{"compound": "Cs2Na2SeTe", "space_group": "P4mm, no. 99", "method": "r2SCAN", "V/N [A^3/atom]": 37.1}
{"compound": "Ca3MgO4 (calcium magnesium oxide)", "space_group": "Cmmm, no. 65", "system": "under uniaxial strain of +0.8% in the [001] direction", "method": "PBEsol", "V/N [A^3/atom]": 12.6}
{"compound": "CaLaAuCu intermetallic", "space_group": "Amm2, no. 38", "method": "r2SCAN+rVV10", "V/N [A^3/atom]": 25.0}
{"compound": "SrPbTeO6", "space_group": "P312, no. 149", "method": "PET-OMAD-S (machine-learned potential)", "V/N [A^3/atom]": 15.5}
{"compound": "Sc3Co2Zn intermetallic", "space_group": "P4/mmm, no. 123", "method": "N12", "V/N [A^3/atom]": 15.8}
{"compound": "GaInS2", "space_group": "R3m", "method": "LDA", "V/N [A^3/atom]": 19.3}
{"compound": "Cs2SrPb2Se4", "space_group": "C2/m", "system": "-0.5% biaxial strain in the (001) plane", "method": "r2SCAN", "V/N [A^3/atom]": 36.9}
{"compound": "Sr2TlInBr5Cl", "space_group": "P1", "method": "MACE-MPA-0 (machine-learned potential)", "V/N [A^3/atom]": 39.5}
{"compound": "Hf3TiCN3", "space_group": "Immm", "method": "r2SCAN+SOC", "V/N [A^3/atom]": 11.3}
{"compound": "LiNaZnS2 (lithium sodium zinc sulfide)", "space_group": "C2/c, no. 15", "method": "SevenNet-0 (machine-learned potential)", "V/N [A^3/atom]": 22.3}
{"compound": "MgCd3O4 (magnesium cadmium oxide)", "space_group": "P-43m, no. 215", "system": "under uniaxial strain of +0.75% in the [110] direction", "method": "MACE-MPA-0+D3(BJ) (machine-learned potential)", "V/N [A^3/atom]": 15.3}
{"compound": "Zr2VSi2 (zirconium vanadium silicide)", "space_group": "P4/mbm, no. 127", "method": "r2SCAN", "V/N [A^3/atom]": 16.9}
{"compound": "Ca4N2ClI", "space_group": "P-6m2, no. 187", "system": "at a pressure of 8 GPa", "method": "PBEsol", "V/N [A^3/atom]": 18.2}
{"compound": "Ru2O5 (ruthenium oxide)", "space_group": "C2/m, no. 12", "method": "HSE06", "V/N [A^3/atom]": 12.3}
{"compound": "Ni2HfAs2 (nickel hafnium arsenide)", "space_group": "P-3m1, no. 164", "method": "r2SCAN-L", "V/N [A^3/atom]": 16.0}
{"compound": "Hg4SSeTe2", "space_group": "I-42m, no. 121", "method": "r2SCAN", "V/N [A^3/atom]": 31.5}